MACE-MPA-0+D3(BJ) (machine-learned potential) run on monoclinic Y₃AlO₆ (No. 8) finished: ΔEf = -3.51 eV per atom
GGA-PBEsol run on hexagonal CsTaTe₃ (No. 194) finished: ΔEf = -0.58 eV per atom
MACE-MPA-0 (machine-learned potential) run on tetragonal HfCd (No. 129) finished: ΔEf = -0.10 eV per atom
LDA run on ZrReS2Se2 (P-6m2) (remark: doubtful: it includes the strain energy of another functional's geometry) finished: ΔEf = -0.74 eV per atom